First-principles data

Crystal	System	Theory	Remark	Log10 of the equilibrium fractional coverage by the intact molecule, ignoring reactions (250 °C)
amorphous SiO2 surface with an OH density of 4.1 nm⁻²	tricarbonyl(trimethylenemethane)ruthenium adsorbed on a full inhibitor layer of CF3COOH (bound by CF3COOH + OH* → C2O2F3* + H2O; 3.4 per nm²), less one molecule per cell,, 1.45 nm² cell, gas at 10 Pa	transition-state theory on rev-vdW-DF2//r2SCAN+rVV10	not checked against measurements; one patch of a glass that a learned potential made; the slab has a lower form; with estimated vibrations	-9.3